[HSE06] wurtzite GaN (P63mc), As on N's site next to Be on Ga's site, charge 0, spin 1/2, about Cs symmetry, nucleus: N with 1 Be at 1.73 Å and 3 Ga at 1.95 to 1.97 Å, 2.99 Å from the atom with the most spin, mean of 2 alike: isotropic ¹⁴N hyperfine coupling a = 12.0 MHz, axial ¹⁴N hyperfine coupling b (A∥ = a + 2b) = 3.72 MHz, quadrupole coupling eQVzz/h of ¹⁴N = -0.91 MHz, field-gradient asymmetry η = 0.64, net spin on the atom (in its Voronoi cell) = 0.072 electrons, net s spin on the atom (in its PAW sphere) = 0.005 electrons
[DD-PBE0 on HSE06 geometries] AlN, Y_Al–Zn_Al pair, charge 0, spin 1/2, about Cs symmetry, nucleus: N with 2 Al at 1.86 to 1.87 Å, 1 Zn at 2.07 Å and 1 Y at 2.17 Å, with the most spin: isotropic ¹⁴N hyperfine coupling a = 22.7 MHz, axial ¹⁴N hyperfine coupling b (A∥ = a + 2b) = 29.9 MHz, quadrupole coupling eQVzz/h of ¹⁴N = 5.03 MHz, net spin on the atom (in its Voronoi cell) = 0.627 electrons
[PBEsol on HSE06 geometries] cubic BN, N_B defect, charge +1, spin 1/2, about C3v symmetry, nucleus: N with 3 N at 1.46 Å, part of the defect, 2.03 Å from the atom with the most spin: isotropic ¹⁴N hyperfine coupling a = 121 MHz, axial ¹⁴N hyperfine coupling b (A∥ = a + 2b) = 18.5 MHz, quadrupole coupling eQVzz/h of ¹⁴N = -6.77 MHz, net spin on the atom (in its Voronoi cell) = 0.307 electrons
[PBEsol on HSE06 geometries] β-Si3N4 (P63/m), Hg_Si defect, charge -1, spin 1/2, about Cs symmetry, nucleus: N with 2 Si at 1.66 Å and 1 Hg at 2.07 Å, 3.19 Å from the atom with the most spin: isotropic ¹⁴N hyperfine coupling a = 12.1 MHz, axial ¹⁴N hyperfine coupling b (A∥ = a + 2b) = 5.09 MHz, quadrupole coupling eQVzz/h of ¹⁴N = -2.22 MHz, net spin on the atom (in its Voronoi cell) = 0.104 electrons
[HSE06] theta-Al2O3, Ga_Al–N_O pair, charge 0, spin 1/2, on the Al site with 4 O at a mean 1.77 Å and the O site with 3 Al at a mean 1.79 Å, about C1 symmetry, nucleus: N with 2 Al at 1.82 to 1.90 Å and 1 Ga at 1.85 Å, part of the defect and with the most spin: isotropic ¹⁴N hyperfine coupling a = 26.8 MHz, axial ¹⁴N hyperfine coupling b (A∥ = a + 2b) = 40.4 MHz, quadrupole coupling eQVzz/h of ¹⁴N = 5.13 MHz, field-gradient asymmetry η = 0.32, net spin on the atom (in its Voronoi cell) = 0.859 electrons, net s spin on the atom (in its PAW sphere) = 0.021 electrons